Ti$_{2}$PbO$_{5}$ (C2) by r2SCAN+rVV10 -> energy of formation -2.89 eV per atom
Ti3WZn2 (P4/mmm) by HSE06 -> density of states within about 0.2 eV of the Fermi level 0.560 states/eV per atom
MgHg6Se5Te2 (R3m), -2.4% biaxial strain in the (0001) plane by r2SCAN -> strain normal to the (0001) plane 2.168 %
InRh$_{2}$Cd (Fm$\bar{3}$m) by r2SCAN+rVV10 -> density of states within about 0.4 eV of the Fermi level 0.357 states/eV per atom
CdZn3S2Se2 (R3m) by HSE06 -> calculated band gap 1.79 eV
Ga$_{7}$P$_{2}$AsSb$_{4}$ (R3m) by PBEsol -> energy of formation -0.17 eV per atom
Nb$_{2}$Ca$_{3}$O$_{8}$ (R$\bar{3}$m) by r2SCAN (remark: without LO-TO splitting) -> top optical phonon 904 cm⁻¹
MgSn$_{3}$O$_{4}$ (Amm2), strained +1.5% in shear between [010] and [100] by r2SCAN+rVV10 -> mean distance to the nearest neighbour 2.090 Å, shortest distance from Sn to its first shell of neighbours 2.183 Å, longest distance from Sn to its first shell of neighbours 2.217 Å